DFT results

According to HISS, an O dangling bond (backed by one Si) with added CH3 near the interface of SiO2 on the polar faces of 4H-SiC (3.3 Å from interface 1 on the amorphous SiO2 side, Si-face (0001) 4H-SiC/SiO2 interface) (remark: one site in one model; a metastable level in HSE06; a lower structure may be missing; the carrier is trapped on other atoms nearby; the same calculation in HSE06 missed its lab check) has a (+2/+1) charge transition level above the VBM of 4H-SiC of 1.46 eV and a (+1/0) charge transition level above the VBM of 4H-SiC of 0.58 eV.